First-principles data

According to r²SCAN+U, Co3P6O20 in C2221 has an average QTAIM atomic volume of Co of 8.1 Å³, an average QTAIM atomic volume of P of 2.9 Å³ and an average QTAIM atomic volume of O of 16.4 Å³.
According to r²SCAN+rVV10, monoclinic cesium gold iodide (CsAuI$_4$) in C2/c, #15 has an average QTAIM atomic volume of Cs of 39.0 Å³, an average QTAIM atomic volume of Au of 26.6 Å³ and an average QTAIM atomic volume of I of 47.3 Å³.
According to r²SCAN+rVV10, orthorhombic calcium tin selenide (CaSn$_4$Se$_5$) in Immm, #71 has an average QTAIM atomic volume of Ca of 14.2 Å³, an average QTAIM atomic volume of Sn of 23.6 Å³ and an average QTAIM atomic volume of Se of 32.0 Å³.
At the DFT-r2SCAN level, CaPu2Se4 in I-42d shows an average QTAIM atomic volume of Ca of 13.7 Å³, an average QTAIM atomic volume of Pu of 20.9 Å³ and an average QTAIM atomic volume of Se of 29.6 Å³.
At the DFT-r2SCAN level, Ba2ZnGa5 in Cmcm shows an average QTAIM atomic volume of Ba of 28.0 Å³, an average QTAIM atomic volume of Zn of 25.7 Å³ and an average QTAIM atomic volume of Ga of 24.3 Å³.
At the DFT-r2SCAN level, rhombohedral Y$_8$AsP$_3$Se$_4$ in R$\bar{3}$m, #166 shows an average QTAIM atomic volume of Y of 15.6 Å³, an average QTAIM atomic volume of As of 32.4 Å³, an average QTAIM atomic volume of P of 30.8 Å³ and an average QTAIM atomic volume of Se of 32.4 Å³.
According to DFT-r2SCAN, Y5RuPt2 in Pbam has an average QTAIM atomic volume of Y of 17.2 Å³, an average QTAIM atomic volume of Ru of 36.3 Å³ and an average QTAIM atomic volume of Pt of 36.4 Å³.
According to r²SCAN+rVV10, SrRuB in P4/nmm has an average QTAIM atomic volume of Sr of 31.8 Å³, an average QTAIM atomic volume of Ru of 19.6 Å³ and an average QTAIM atomic volume of B of 13.3 Å³.
At the DFT-r2SCAN level, hexagonal Li$_{10}$N$_3$Br in P$\bar{6}$m2, #187 shows an average QTAIM atomic volume of Li of 3.7 Å³, an average QTAIM atomic volume of N of 33.2 Å³ and an average QTAIM atomic volume of Br of 43.5 Å³.
At the r²SCAN+rVV10 level, monoclinic NaICl$_6$ in C2/c, #15 shows an average QTAIM atomic volume of Na of 10.3 Å³, an average QTAIM atomic volume of I of 16.9 Å³ and an average QTAIM atomic volume of Cl of 31.6 Å³.
At the DFT-r2SCAN level, Pm3AuO6 in P-1 shows an average QTAIM atomic volume of Pm of 15.9 Å³, an average QTAIM atomic volume of Au of 18.3 Å³ and an average QTAIM atomic volume of O of 13.6 Å³.
At the DFT-r2SCAN level, orthorhombic Sc$_2$ZrNiCu$_2$In$_3$ in Amm2, #38 shows an average QTAIM atomic volume of Sc of 11.9 Å³, an average QTAIM atomic volume of Zr of 15.8 Å³, an average QTAIM atomic volume of Ni of 16.3 Å³, an average QTAIM atomic volume of Cu of 20.4 Å³ and an average QTAIM atomic volume of In of 22.2 Å³.
According to DFT-r2SCAN, MgPtZn in Amm2 has an average QTAIM atomic volume of Mg of 5.3 Å³, an average QTAIM atomic volume of Pt of 25.6 Å³ and an average QTAIM atomic volume of Zn of 14.7 Å³.
At the DFT-r2SCAN level, CrMn2Co3 in Cmmm shows an average QTAIM atomic volume of Cr of 10.1 Å³, an average QTAIM atomic volume of Mn of 10.7 Å³ and an average QTAIM atomic volume of Co of 12.5 Å³.
At the r²SCAN+rVV10 level, monoclinic lanthanum gold telluride (LaAuTe$_2$) in Pm, #6 shows an average QTAIM atomic volume of La of 22.9 Å³, an average QTAIM atomic volume of Au of 27.4 Å³ and an average QTAIM atomic volume of Te of 35.5 Å³.
According to DFT-r2SCAN, monoclinic intermetallic Ta$_2$VMo$_6$ in C2/m, #12 has an average QTAIM atomic volume of Ta of 15.6 Å³, an average QTAIM atomic volume of V of 11.2 Å³ and an average QTAIM atomic volume of Mo of 16.7 Å³.
According to DFT-r2SCAN, monoclinic cesium technetium fluoride (Cs$_2$TcF$_7$) in C2/c, #15 has an average QTAIM atomic volume of Cs of 34.9 Å³, an average QTAIM atomic volume of Tc of 8.9 Å³ and an average QTAIM atomic volume of F of 15.0 Å³.
According to DFT-r2SCAN, monoclinic Sc$_4$GeBiSe$_2$ in P2/m, #10 has an average QTAIM atomic volume of Sc of 11.9 Å³, an average QTAIM atomic volume of Ge of 32.1 Å³, an average QTAIM atomic volume of Bi of 36.8 Å³ and an average QTAIM atomic volume of Se of 31.2 Å³.
According to r²SCAN+rVV10, C13H16Ru in P-1 has an average QTAIM atomic volume of Ru of 17.0 Å³, an average QTAIM atomic volume of C of 9.7 Å³ and an average QTAIM atomic volume of H of 6.4 Å³.
At the DFT-r2SCAN level, orthorhombic yttrium cobalt boride (YCoB$_4$) in Pbam, #55 shows an average QTAIM atomic volume of Y of 12.2 Å³, an average QTAIM atomic volume of Co of 10.1 Å³ and an average QTAIM atomic volume of B of 8.7 Å³.
At the r²SCAN+rVV10 level, trigonal palladium platinum bromide (PdPtBr$_6$) in P$\bar{3}$1m, #162 shows an average QTAIM atomic volume of Pd of 16.7 Å³, an average QTAIM atomic volume of Pt of 15.8 Å³ and an average QTAIM atomic volume of Br of 32.2 Å³.
At the r²SCAN+rVV10 level, C19H31ClN2O in P1 shows an average QTAIM atomic volume of C of 8.8 Å³, an average QTAIM atomic volume of H of 6.2 Å³, an average QTAIM atomic volume of O of 19.6 Å³, an average QTAIM atomic volume of N of 11.1 Å³ and an average QTAIM atomic volume of Cl of 32.5 Å³.
At the r²SCAN+rVV10 level, Sn2H3CPO3Cl2 in P-1 shows an average QTAIM atomic volume of Sn of 23.9 Å³, an average QTAIM atomic volume of H of 6.0 Å³, an average QTAIM atomic volume of C of 12.3 Å³, an average QTAIM atomic volume of P of 3.4 Å³, an average QTAIM atomic volume of O of 15.4 Å³ and an average QTAIM atomic volume of Cl of 31.3 Å³.
According to r²SCAN+rVV10, Sr2BiSnS5 in Cmc21 has an average QTAIM atomic volume of Sr of 19.4 Å³, an average QTAIM atomic volume of Bi of 22.8 Å³, an average QTAIM atomic volume of Sn of 19.0 Å³ and an average QTAIM atomic volume of S of 29.8 Å³.